Relaxed structures from a DFT study of Nb on Si's site at the C core of the Frank partial of vacancy type in SiC (P63mc)

They can include metastable forms and reference structures, such as a clean host or a free molecule. Learned potentials proposed many of the starting structures, and made any amorphous part.

The defect in the dipole's cell (C360NbSi359, charge +1), relaxed in r2SCAN:
720
Lattice="15.9459 -19.0004 0.0069 16.0182 19.0004 0.1043 0 0 12.3107" pbc="T T T"
C 15.935 -9.074 0.032
Si 19.472 -8.433 0.049
C 21.251 -8.993 0.052
C 14.193 -6.487 0.051
C 19.479 -6.545 0.071
Si 15.98 -5.929 0.068
Si 21.234 -5.863 0.074
C 16.026 -4.058 0.103
C 21.251 -3.997 0.093
C 10.7 -3.713 0.067
Si 17.791 -3.437 0.108
Si 12.539 -3.333 0.103
C 17.866 -1.563 0.147
Si 21.356 -0.913 0.149
C 9.02 3.002 0.102
Si 10.752 3.785 0.129
Si 21.25 3.988 0.144
Si 16.036 4.059 0.146
C 10.706 5.635 0.106
Si 7.12 5.765 0.06
C 21.277 5.849 0.105
C 16.013 5.932 0.118
Si 12.469 6.393 0.111
Si 17.774 6.571 0.112
C 7.129 7.665 0.062
C 12.474 8.266 0.092
C 17.769 8.463 0.09
Si 10.664 8.693 0.082
Si 15.994 9.08 0.089
C 10.664 10.571 0.063
C 12.656 -1.5 0.187
Si 16.127 -0.933 0.157
Si 10.943 -0.848 0.199
C 11.012 0.948 0.211
C 16.119 0.932 0.186
Si 14.386 1.555 0.192
Si 19.539 1.551 0.218
C 14.295 3.414 0.151
C 19.493 3.421 0.152
C 21.275 0.916 0.301
Nb 8.962 0.949 0.517
Si 6.317 0.195 1.333
C 25.26 0.461 1.346
C 7.984 -3.338 1.439
Si 4.448 -2.329 1.434
C 4.484 -0.369 1.367
Si 0.789 0.323 1.432
C 16.789 -16.754 1.475
C 18.624 -14.203 1.524
C 13.236 -14.038 1.503
Si 15.033 -13.488 1.516
C 15.044 -11.57 1.544
C 9.732 -11.1 1.52
Si 13.287 -10.823 1.538
C 7.944 -8.391 1.506
Si 11.514 -8.15 1.541
C 6.159 -5.686 1.485
Si 7.964 -5.247 1.476
C 2.624 -2.908 1.451
Si 24.226 -1.102 1.539
C 30.896 -0.306 1.541
Si 27.186 0.532 1.48
C 6.392 2.26 1.483
Si 2.669 2.877 1.476
Si 20.411 -13.52 1.551
C 20.405 -11.59 1.575
Si 18.609 -10.996 1.563
C 18.598 -9.097 1.581
C 13.265 -8.93 1.556
C 23.924 -8.741 1.6
Si 16.83 -8.457 1.577
Si 22.117 -8.301 1.596
C 16.842 -6.567 1.603
C 22.116 -6.434 1.609
C 11.517 -6.265 1.559
Si 18.608 -5.936 1.613
Si 13.337 -5.831 1.591
Si 23.864 -5.707 1.6
C 18.643 -4.063 1.64
C 13.389 -3.978 1.635
C 23.842 -3.888 1.597
Si 15.177 -3.416 1.646
Si 20.394 -3.403 1.64
Si 9.8 -3.022 1.603
Si 25.496 -2.973 1.592
C 29.11 -2.931 1.568
C 27.368 2.521 1.564
Si 29.189 3.026 1.578
Si 8.064 3.375 1.634
Si 23.879 3.799 1.577
C 8.029 5.259 1.623
C 23.934 5.645 1.589
Si 25.756 6.002 1.603
Si 9.79 6.119 1.638
Si 20.417 6.505 1.642
C 9.8 7.995 1.624
Si 7.983 8.384 1.605
C 15.125 8.425 1.632
C 20.418 8.388 1.622
Si 23.995 8.718 1.611
Si 13.333 8.949 1.628
Si 18.656 9.073 1.624
C 13.32 10.847 1.607
C 18.64 10.972 1.607
Si 11.512 11.305 1.601
Si 22.199 11.403 1.606
Si 16.857 11.631 1.604
C 11.496 13.219 1.589
C 16.838 13.554 1.585
Si 13.217 14.091 1.581
Si 18.633 14.165 1.582
Si 14.97 16.755 1.558
C 15.262 -1.55 1.691
C 20.487 -1.543 1.681
Si 13.534 -0.912 1.716
Si 18.728 -0.936 1.689
C 13.538 0.929 1.733
C 18.693 0.928 1.746
Si 16.957 1.564 1.723
C 11.678 3.33 1.685
C 16.896 3.44 1.688
C 22.094 3.358 1.687
Si 13.415 3.997 1.684
Si 18.643 4.055 1.686
C 13.375 5.847 1.655
C 18.642 5.931 1.655
Si 15.13 6.54 1.653
C 9.858 -1.156 1.783
Si 11.797 1.517 1.772
Si 22.168 1.514 1.878
C 8.615 -0.195 2.263
C 7.194 -0.656 2.732
Si 24.48 1.275 2.832
Si 3.552 0.301 2.942
C 14.044 -16.692 3.008
Si 15.876 -16.098 3.018
Si 12.384 -13.298 3.046
Si 8.847 -7.858 3.046
C 8.83 -5.957 3.03
Si 5.295 -4.977 3.018
C 5.314 -3.043 2.986
Si 7.135 -2.581 2.951
C 1.716 -0.328 2.964
C 28.061 -0.269 3.042
C 3.598 2.231 3.005
Si 5.417 2.901 3.044
C 15.917 -14.174 3.05
Si 17.715 -13.556 3.066
C 17.719 -11.638 3.095
C 12.385 -11.384 3.072
Si 15.943 -10.969 3.089
Si 21.264 -10.879 3.123
Si 10.638 -10.572 3.062
C 15.935 -9.074 3.109
C 21.251 -8.993 3.129
C 10.6 -8.679 3.073
Si 14.178 -8.366 3.101
Si 19.472 -8.433 3.126
Si 24.799 -8.035 3.14
C 14.193 -6.486 3.126
C 19.479 -6.545 3.148
C 24.799 -6.165 3.138
Si 15.981 -5.929 3.144
Si 10.656 -5.573 3.096
Si 26.521 -5.263 3.134
C 10.696 -3.697 3.141
Si 22.989 -3.314 3.135
C 26.492 -3.334 3.128
Si 28.157 -2.331 3.102
C 23.153 -1.418 3.109
Si 29.961 0.356 3.077
C 24.7 3.093 3.094
Si 26.545 3.324 3.113
C 5.393 4.864 3.081
C 26.604 5.247 3.137
Si 23.076 6.326 3.14
C 7.127 7.665 3.145
C 23.077 8.201 3.148
C 10.664 10.57 3.142
C 21.301 10.84 3.147
C 15.974 10.981 3.147
Si 14.175 11.555 3.142
Si 19.532 11.575 3.145
C 14.146 13.496 3.124
C 19.515 13.491 3.125
Si 15.926 14.186 3.121
C 15.901 16.116 3.1
Si 17.721 16.744 3.093
Si 21.234 -5.863 3.151
C 16.026 -4.058 3.178
C 21.251 -3.998 3.171
Si 17.791 -3.437 3.184
Si 12.54 -3.332 3.177
C 17.865 -1.563 3.222
Si 16.125 -0.934 3.23
Si 21.356 -0.913 3.226
C 8.992 2.872 3.191
C 14.292 3.413 3.227
C 19.494 3.421 3.229
Si 10.743 3.759 3.22
Si 21.251 3.988 3.222
Si 16.034 4.058 3.222
C 10.693 5.613 3.185
Si 7.117 5.766 3.15
C 21.277 5.849 3.183
C 16.012 5.931 3.196
Si 12.464 6.383 3.19
Si 17.773 6.57 3.19
C 12.471 8.259 3.17
C 17.769 8.462 3.168
Si 10.663 8.691 3.162
Si 21.321 8.95 3.158
Si 15.993 9.079 3.167
C 12.661 -1.503 3.252
Si 10.948 -0.862 3.295
C 11.009 0.925 3.345
C 16.113 0.932 3.257
Si 14.377 1.554 3.266
Si 19.539 1.551 3.294
C 21.275 0.916 3.378
Si 9.196 1.03 3.545
C 4.47 -0.375 4.449
Si 6.309 0.194 4.361
C 25.26 0.461 4.424
C 7.987 -3.338 4.512
C 2.616 -2.911 4.532
Si 4.437 -2.329 4.514
Si 0.785 0.322 4.513
C 16.787 -16.755 4.552
C 18.622 -14.203 4.601
C 13.236 -14.038 4.58
Si 15.033 -13.488 4.593
Si 20.408 -13.52 4.628
C 15.044 -11.57 4.622
C 9.732 -11.1 4.598
Si 18.608 -10.997 4.641
Si 13.287 -10.823 4.615
C 13.265 -8.929 4.633
C 7.944 -8.391 4.584
Si 11.513 -8.148 4.617
C 11.516 -6.262 4.633
C 6.159 -5.687 4.562
Si 7.965 -5.243 4.556
C 29.109 -2.932 4.646
Si 24.226 -1.102 4.616
C 30.893 -0.306 4.62
Si 27.187 0.532 4.558
C 6.352 2.27 4.568
C 27.368 2.521 4.642
Si 2.667 2.877 4.555
Si 14.969 16.754 4.636
C 20.404 -11.591 4.651
C 18.598 -9.097 4.659
C 23.925 -8.742 4.678
Si 16.83 -8.457 4.655
Si 22.118 -8.302 4.673
C 16.843 -6.567 4.679
C 22.117 -6.435 4.687
Si 18.609 -5.936 4.69
Si 13.338 -5.831 4.667
Si 23.864 -5.707 4.678
C 18.643 -4.063 4.717
C 13.391 -3.979 4.709
C 23.842 -3.888 4.675
Si 15.179 -3.417 4.722
Si 20.394 -3.403 4.717
Si 9.806 -3.015 4.691
Si 25.496 -2.973 4.67
Si 29.189 3.026 4.656
Si 8.036 3.315 4.712
Si 23.879 3.799 4.654
C 8.032 5.223 4.694
C 23.934 5.645 4.667
C 13.374 5.845 4.733
C 18.642 5.93 4.733
Si 25.756 6.001 4.68
Si 9.782 6.106 4.718
Si 15.129 6.539 4.731
Si 20.417 6.505 4.72
C 9.799 7.987 4.701
Si 7.984 8.383 4.683
C 15.125 8.424 4.71
C 20.418 8.387 4.701
Si 23.995 8.718 4.689
Si 13.332 8.946 4.706
Si 18.655 9.073 4.704
C 13.32 10.845 4.685
C 18.639 10.97 4.688
Si 11.512 11.304 4.679
Si 22.199 11.404 4.685
Si 16.856 11.63 4.683
C 11.496 13.218 4.667
C 16.836 13.552 4.664
Si 13.216 14.09 4.66
Si 18.63 14.163 4.66
C 15.266 -1.552 4.765
C 20.487 -1.543 4.757
Si 13.539 -0.914 4.789
Si 18.728 -0.936 4.765
C 13.557 0.928 4.814
C 18.692 0.928 4.82
Si 16.956 1.563 4.796
C 11.68 3.325 4.768
C 16.896 3.439 4.764
C 22.094 3.358 4.765
Si 13.414 3.995 4.763
Si 18.643 4.055 4.763
C 9.932 -1.178 4.876
Si 11.821 1.511 4.861
Si 22.167 1.513 4.956
C 8.752 -0.081 5.175
C 7.273 -0.567 5.734
Si 24.48 1.275 5.91
Si 7.17 -2.525 6.004
C 1.714 -0.328 6.044
Si 3.554 0.299 6.017
C 14.044 -16.692 6.086
Si 15.876 -16.098 6.097
C 15.917 -14.174 6.128
Si 17.715 -13.557 6.144
Si 12.384 -13.298 6.124
C 12.385 -11.384 6.15
Si 10.638 -10.572 6.139
C 10.601 -8.679 6.149
Si 8.847 -7.857 6.123
C 8.832 -5.956 6.107
Si 5.307 -4.96 6.094
C 5.338 -3.014 6.06
C 28.061 -0.269 6.121
C 3.589 2.232 6.086
Si 5.404 2.906 6.114
C 17.719 -11.638 6.173
Si 15.943 -10.97 6.166
Si 21.265 -10.883 6.199
C 15.936 -9.074 6.186
C 21.252 -8.996 6.207
Si 14.179 -8.367 6.178
Si 19.473 -8.433 6.204
Si 24.799 -8.034 6.218
C 14.194 -6.487 6.203
C 19.479 -6.546 6.226
C 24.8 -6.165 6.216
Si 15.981 -5.93 6.221
Si 21.234 -5.863 6.229
Si 10.659 -5.576 6.174
Si 26.521 -5.263 6.212
C 21.25 -3.998 6.248
C 10.705 -3.708 6.22
Si 22.989 -3.314 6.213
C 26.492 -3.334 6.206
Si 28.157 -2.331 6.18
C 23.153 -1.418 6.187
Si 29.961 0.356 6.156
C 24.7 3.092 6.172
Si 26.545 3.324 6.191
C 5.387 4.869 6.16
C 26.604 5.247 6.215
Si 7.12 5.753 6.22
Si 23.076 6.327 6.218
C 7.129 7.658 6.218
C 23.077 8.201 6.226
C 12.47 8.258 6.248
C 17.769 8.462 6.247
Si 10.663 8.689 6.238
Si 21.321 8.951 6.236
Si 15.993 9.079 6.245
C 10.664 10.568 6.219
C 21.302 10.841 6.226
C 15.974 10.982 6.226
Si 14.175 11.555 6.22
Si 19.536 11.58 6.222
C 14.146 13.496 6.202
C 19.524 13.501 6.202
Si 15.925 14.186 6.199
C 15.9 16.116 6.179
Si 17.72 16.746 6.172
C 16.028 -4.059 6.254
Si 17.793 -3.437 6.261
Si 12.546 -3.336 6.254
C 17.869 -1.564 6.299
C 12.686 -1.51 6.332
Si 16.131 -0.935 6.305
Si 21.356 -0.913 6.303
C 16.124 0.93 6.335
Si 14.392 1.553 6.343
C 8.993 2.868 6.27
C 14.296 3.412 6.304
C 19.493 3.421 6.306
Si 10.739 3.755 6.297
Si 21.25 3.988 6.299
Si 16.036 4.058 6.299
C 10.692 5.61 6.264
C 21.277 5.849 6.261
C 16.013 5.931 6.273
Si 12.463 6.382 6.268
Si 17.773 6.57 6.268
Si 10.978 -0.866 6.375
C 11.046 0.923 6.43
Si 19.538 1.551 6.37
C 21.274 0.916 6.455
Si 9.229 1.031 6.571
Si 6.355 0.232 7.404
C 4.496 -0.36 7.517
C 25.259 0.461 7.502
C 16.787 -16.754 7.632
C 6.164 -5.679 7.639
Si 7.968 -5.233 7.628
C 7.997 -3.321 7.58
C 2.627 -2.904 7.608
Si 4.453 -2.312 7.586
Si 0.79 0.323 7.592
Si 27.186 0.532 7.636
C 6.356 2.286 7.643
Si 2.667 2.877 7.633
C 18.621 -14.202 7.68
C 13.236 -14.038 7.658
Si 15.034 -13.488 7.671
Si 20.407 -13.517 7.705
C 15.044 -11.571 7.7
C 20.403 -11.589 7.73
C 9.732 -11.1 7.675
Si 18.608 -10.996 7.718
Si 13.288 -10.823 7.693
C 18.598 -9.096 7.737
C 13.267 -8.931 7.711
Si 16.829 -8.456 7.732
C 7.945 -8.391 7.661
Si 11.515 -8.152 7.694
C 11.521 -6.271 7.709
Si 13.34 -5.835 7.744
Si 25.495 -2.973 7.748
C 29.11 -2.931 7.724
Si 24.226 -1.102 7.694
C 30.895 -0.306 7.7
C 27.368 2.521 7.72
Si 29.189 3.026 7.734
Si 23.879 3.799 7.732
C 23.934 5.645 7.745
C 11.496 13.219 7.744
C 16.84 13.556 7.741
Si 13.216 14.091 7.737
Si 18.636 14.17 7.737
Si 14.97 16.755 7.715
C 23.925 -8.741 7.754
Si 22.117 -8.302 7.751
C 16.842 -6.567 7.758
C 22.116 -6.435 7.765
Si 18.608 -5.936 7.768
Si 23.864 -5.707 7.755
C 18.643 -4.063 7.795
C 13.398 -3.984 7.786
C 23.842 -3.888 7.753
Si 15.183 -3.419 7.799
Si 20.394 -3.403 7.795
Si 9.817 -3.015 7.761
C 15.28 -1.554 7.844
C 20.487 -1.543 7.836
Si 18.728 -0.937 7.844
Si 8.041 3.319 7.78
C 11.687 3.328 7.844
C 16.898 3.438 7.842
C 22.094 3.358 7.843
Si 13.419 3.997 7.839
Si 18.644 4.055 7.84
C 8.032 5.225 7.77
C 13.376 5.846 7.81
C 18.643 5.93 7.81
Si 25.756 6.002 7.758
Si 9.781 6.109 7.793
Si 15.131 6.54 7.808
Si 20.417 6.506 7.798
C 9.799 7.989 7.778
Si 7.984 8.384 7.757
C 15.125 8.425 7.788
C 20.418 8.388 7.779
Si 23.995 8.719 7.766
Si 13.332 8.947 7.783
Si 18.656 9.075 7.781
C 13.32 10.845 7.762
C 18.641 10.974 7.764
Si 11.512 11.305 7.756
Si 22.202 11.409 7.761
Si 16.858 11.633 7.76
C 9.948 -1.177 7.941
Si 13.559 -0.915 7.863
C 13.578 0.928 7.892
C 18.695 0.927 7.899
Si 11.848 1.516 7.932
Si 16.96 1.562 7.875
Si 22.166 1.513 8.033
C 8.769 -0.064 8.21
C 7.288 -0.55 8.797
Si 24.479 1.275 8.987
C 5.348 -3.006 9.135
Si 7.181 -2.516 9.073
C 1.729 -0.325 9.122
Si 3.578 0.305 9.089
C 14.044 -16.691 9.164
Si 15.876 -16.097 9.175
C 15.917 -14.173 9.207
Si 17.715 -13.556 9.222
Si 12.384 -13.298 9.202
C 12.385 -11.384 9.228
Si 15.944 -10.969 9.244
Si 10.638 -10.571 9.217
C 10.601 -8.679 9.228
Si 8.847 -7.856 9.2
C 8.832 -5.954 9.182
Si 10.664 -5.585 9.245
Si 5.312 -4.954 9.169
C 28.061 -0.268 9.198
Si 29.961 0.357 9.233
C 3.598 2.236 9.165
Si 5.412 2.913 9.186
C 24.699 3.093 9.25
C 5.389 4.872 9.238
Si 17.729 16.75 9.248
C 17.72 -11.638 9.251
Si 21.264 -10.879 9.276
C 15.936 -9.074 9.265
C 21.251 -8.993 9.285
Si 14.178 -8.366 9.257
Si 19.472 -8.432 9.282
Si 24.799 -8.034 9.295
C 14.193 -6.487 9.283
C 19.478 -6.545 9.304
C 24.799 -6.165 9.293
Si 15.98 -5.929 9.3
Si 21.234 -5.863 9.307
Si 26.52 -5.263 9.29
C 16.026 -4.058 9.336
C 21.25 -3.998 9.326
C 10.715 -3.724 9.285
Si 17.792 -3.437 9.341
Si 12.554 -3.342 9.328
Si 22.989 -3.314 9.291
C 26.492 -3.334 9.284
Si 28.157 -2.331 9.257
C 23.153 -1.418 9.265
C 9.005 2.881 9.343
Si 26.545 3.324 9.268
C 26.603 5.247 9.293
C 10.695 5.618 9.339
Si 7.117 5.765 9.29
C 21.277 5.849 9.339
Si 23.076 6.327 9.295
Si 12.466 6.386 9.344
Si 17.774 6.571 9.345
C 7.127 7.666 9.291
C 23.077 8.202 9.303
C 12.471 8.261 9.325
C 17.77 8.464 9.324
Si 10.663 8.692 9.314
Si 21.322 8.952 9.313
Si 15.994 9.081 9.322
C 10.664 10.57 9.296
C 21.304 10.844 9.302
C 15.975 10.984 9.303
Si 14.176 11.557 9.297
Si 19.538 11.583 9.299
C 14.148 13.497 9.279
C 19.529 13.505 9.28
Si 15.929 14.189 9.276
C 15.906 16.119 9.257
C 17.869 -1.564 9.38
C 12.704 -1.516 9.404
Si 11.008 -0.873 9.424
Si 16.13 -0.935 9.389
Si 21.356 -0.913 9.382
C 16.129 0.93 9.416
Si 14.399 1.554 9.423
Si 19.538 1.551 9.45
C 14.3 3.413 9.382
C 19.493 3.421 9.384
Si 10.751 3.767 9.37
Si 21.25 3.988 9.377
Si 16.039 4.059 9.377
C 16.014 5.932 9.351
C 11.073 0.917 9.492
C 21.274 0.916 9.533
Si 9.274 1.055 9.598
Si 6.379 0.251 10.486
C 4.523 -0.357 10.603
C 25.259 0.461 10.579
C 16.79 -16.753 10.709
C 13.236 -14.038 10.736
Si 15.033 -13.488 10.749
C 7.945 -8.39 10.738
C 6.165 -5.678 10.716
Si 7.969 -5.236 10.705
C 8.004 -3.321 10.659
C 2.634 -2.9 10.686
Si 4.463 -2.311 10.663
Si 0.792 0.324 10.666
Si 27.186 0.532 10.714
C 6.377 2.292 10.722
Si 2.67 2.878 10.709
C 18.624 -14.202 10.758
Si 20.411 -13.519 10.784
C 15.044 -11.57 10.777
C 20.405 -11.59 10.809
C 9.732 -11.1 10.753
Si 18.609 -10.996 10.796
Si 13.287 -10.823 10.771
C 18.598 -9.097 10.814
C 13.266 -8.93 10.789
C 23.924 -8.74 10.832
Si 16.829 -8.457 10.81
Si 22.117 -8.301 10.828
Si 11.514 -8.151 10.773
C 16.842 -6.567 10.836
C 22.116 -6.434 10.843
C 11.518 -6.267 10.791
Si 18.608 -5.936 10.846
Si 13.338 -5.832 10.825
Si 23.864 -5.707 10.833
C 23.842 -3.888 10.83
Si 9.834 -3.054 10.82
Si 25.495 -2.973 10.825
C 29.11 -2.93 10.801
Si 24.226 -1.102 10.772
C 30.897 -0.305 10.775
C 27.368 2.521 10.797
Si 29.189 3.027 10.811
Si 8.062 3.355 10.847
Si 23.879 3.799 10.81
C 8.03 5.251 10.837
C 23.934 5.646 10.822
Si 25.756 6.002 10.836
Si 7.983 8.385 10.834
Si 23.995 8.719 10.844
C 13.321 10.848 10.839
C 18.642 10.975 10.841
Si 11.512 11.306 10.833
Si 22.202 11.408 10.839
Si 16.859 11.634 10.838
C 11.496 13.219 10.822
C 16.843 13.557 10.819
Si 13.217 14.092 10.814
Si 18.639 14.172 10.814
Si 14.972 16.756 10.791
C 18.643 -4.063 10.874
C 13.391 -3.979 10.872
Si 15.179 -3.417 10.881
Si 20.394 -3.403 10.874
C 15.267 -1.552 10.929
C 20.487 -1.543 10.915
Si 13.542 -0.91 10.949
Si 18.728 -0.937 10.924
C 11.692 3.34 10.916
C 16.897 3.439 10.921
C 22.094 3.358 10.921
Si 13.423 4.002 10.915
Si 18.644 4.055 10.919
C 13.379 5.851 10.888
C 18.643 5.931 10.888
Si 9.786 6.119 10.87
Si 15.133 6.542 10.885
Si 20.417 6.506 10.875
C 9.799 7.996 10.855
C 15.126 8.427 10.864
C 20.418 8.388 10.855
Si 13.334 8.95 10.86
Si 18.657 9.076 10.858
C 9.986 -1.228 10.968
C 13.575 0.931 10.969
C 18.694 0.928 10.98
Si 11.846 1.53 11
Si 16.958 1.563 10.957
Si 22.167 1.513 11.112
C 8.858 -0.183 11.165
C 7.374 -0.549 11.884
Si 24.479 1.275 12.065
C 14.045 -16.691 12.241
Si 5.314 -4.958 12.248
C 5.355 -3.002 12.214
Si 7.197 -2.543 12.172
C 1.726 -0.326 12.196
Si 3.568 0.305 12.163
C 3.601 2.234 12.242
Si 15.876 -16.097 12.252
C 15.917 -14.173 12.284
Si 17.715 -13.556 12.299
Si 12.384 -13.298 12.279
C 17.72 -11.638 12.328
C 12.385 -11.384 12.305
Si 15.943 -10.969 12.322
Si 10.638 -10.572 12.295
C 10.6 -8.679 12.306
Si 14.178 -8.366 12.335
Si 8.846 -7.858 12.278
C 8.829 -5.956 12.261
Si 10.658 -5.582 12.332
Si 28.158 -2.331 12.335
C 23.153 -1.418 12.343
C 28.062 -0.268 12.275
Si 29.962 0.357 12.31
Si 5.418 2.902 12.262
C 24.7 3.093 12.327
Si 26.545 3.324 12.346
C 5.395 4.865 12.319
C 15.904 16.118 12.333
Si 17.727 16.748 12.324
Si 21.265 -10.879 12.355
Si 24.799 -8.034 12.373
C 24.799 -6.165 12.371
Si 26.521 -5.263 12.367
Si 22.989 -3.314 12.369
C 26.492 -3.334 12.361
C 26.603 5.247 12.37
Si 23.076 6.327 12.373
C 23.078 8.202 12.381
Si 21.322 8.951 12.39
C 21.303 10.842 12.379
C 15.975 10.983 12.38
Si 14.175 11.557 12.375
Si 19.538 11.582 12.377
C 14.147 13.497 12.356
C 19.529 13.506 12.358
Si 15.928 14.188 12.353
